{"compound": "CdSn4S2Te3", "space_group": "I4/mmm, #139", "system": "constrained to the PbSn4S2Te3 lattice", "method": "r2SCAN meta-GGA", "density of states within about 0.2 eV of the Fermi level [states/eV per atom]": 0.212}
{"compound": "cubic lanthanum orthoferrite", "space_group": "Pm-3m, #221", "method": "DFT-LDA", "density of states within about 0.2 eV of the Fermi level [states/eV per atom]": 0.541, "spin polarisation near the Fermi level [%]": -62.71, "largest spin moment on one atom [μB]": 2.405, "expt.": "LaFeO3 (orthorhombic perovskite, Pnma): ordered moment 4.4 μB (for Fe, neutron diffraction)"}
{"compound": "Hf2CoMg", "space_group": "F-43m, #216", "method": "PBEsol+SOC", "density of states within about 0.2 eV of the Fermi level [states/eV per atom]": 1.082, "largest spin moment on one atom [μB]": 0.496, "largest orbital moment on one atom, in size [μB]": 0.044}
{"compound": "triuranium silicide", "space_group": "I4/mcm, #140", "system": "(100) biaxial strain, ε_∥ = +3.6%, ε_⊥ = 0", "method": "GAM", "density of states within about 0.2 eV of the Fermi level [states/eV per atom]": 2.820}
{"compound": "Ti3Co2Cu2", "space_group": "I4/mmm, #139", "method": "r2SCAN+rVV10", "density of states within about 0.2 eV of the Fermi level [states/eV per atom]": 0.686, "spin polarisation near the Fermi level [%]": -29.18, "largest spin moment on one atom [μB]": 1.235}
{"compound": "ordered BaMg0.75Zn0.25", "space_group": "P4/mmm, #123", "system": "(001) biaxial strain, ε = -1.2%", "method": "DFT (PBEsol)", "density of states within about 0.2 eV of the Fermi level [states/eV per atom]": 0.833, "energy relative to the unstrained cell [meV/atom]": 0.862, "mean in-plane stress, positive in tension [GPa]": -0.331}
{"compound": "ordered Hf2Sc0.5Ga0.5N", "space_group": "P-6m2, #187", "system": "uniaxial [1-100] strain of -1%", "method": "r2SCAN meta-GGA", "density of states within about 0.2 eV of the Fermi level [states/eV per atom]": 0.488, "energy relative to the unstrained cell [meV/atom]": 1.363, "uniaxial stress, positive in tension [GPa]": -2.520}
{"compound": "WRu2Pt", "space_group": "Amm2, #38", "system": "(001) biaxial strain, ε = -3%", "method": "r2SCAN meta-GGA", "density of states within about 0.2 eV of the Fermi level [states/eV per atom]": 0.672, "energy relative to the unstrained cell [meV/atom]": 43.51, "mean in-plane stress, positive in tension [GPa]": -16.78}
{"compound": "Ti6ScInN2", "space_group": "P4/mmm", "method": "WC", "remark": "doubtful: the average over energy may be far from the value at the Fermi level itself, and can even change the other way", "density of states within about 0.2 eV of the Fermi level [states/eV per atom]": 0.923}
{"compound": "Hf5AlC2", "space_group": "P-6m2, #187", "method": "DFT-LDA", "density of states within about 0.2 eV of the Fermi level [states/eV per atom]": 0.392}
{"compound": "FeGaAl", "space_group": "P42/mmc", "method": "LAK", "remark": "not the ground state", "density of states within about 0.2 eV of the Fermi level [states/eV per atom]": 0.363, "spin polarisation near the Fermi level [%]": -9.03, "largest spin moment on one atom [μB]": 1.943}
{"compound": "MoSi4C5", "space_group": "R3m", "method": "GFN1-xTB (tight binding)", "density of states within about 0.2 eV of the Fermi level [states/eV per atom]": 0.258}